DFT (r2SCAN) gives a Neᵢ⁰ center in orthorhombic Y₃Si₄ (space group Cmcm, orthorhombic) (simulation box of 28 atoms) a density of states within about 0.4 eV of the Fermi level of 0.347 states/eV per atom. DFT (r2SCAN) gives tetragonal HfPd₆In (space group P4/mmm, tetragonal) a density of states within about 0.4 eV of the Fermi level of 0.381 states/eV per atom. hybrid DFT (HSE06) gives CsBiN (space group C2/m) a density of states within about 0.4 eV of the Fermi level of 0.458 states/eV per atom. HSE12s predicts that an Yᵢ⁰ center in tetragonal Y₃Pd₂ (space group P4/mbm, tetragonal) (simulation box of 30 atoms) (remark: doubtful: a label or description may not fit the structure that was computed) has a density of states within about 0.4 eV of the Fermi level of 0.776 states/eV per atom. hybrid DFT (HSE06) predicts that an Ag_In center (site 1 of 4) in tetragonal CaY₂In₉ (space group P4/mmm, tetragonal) (1 of 18 replaced) has a density of states within about 0.4 eV of the Fermi level of 0.364 states/eV per atom. r2SCAN+SOC gives a Ta_Zr center (14-fold site) in hexagonal Zr₆CoGa₂ (space group P-62m, hexagonal) (Ta doping level: 16.7%) a density of states within about 0.4 eV of the Fermi level of 0.949 states/eV per atom. DFT (r2SCAN) gives a neutral Ga-on-Fe antisite in FeCoGaSi (space group F-43m) (32-atom cell) (remark: doubtful) a density of states within about 0.4 eV of the Fermi level of 0.404 states/eV per atom, a spin polarisation near the Fermi level of 40.77 %, a net spin moment of the cell of 5.513 μB and a largest spin moment on one atom of 1.386 μB. DFT (PBEsol) gives a Va_Ge⁰ center (3-fold site) in monoclinic Sr₂Au₂Ge₃ (space group P2₁/m, monoclinic) (simulation box of 28 atoms) a density of states within about 0.4 eV of the Fermi level of 0.382 states/eV per atom.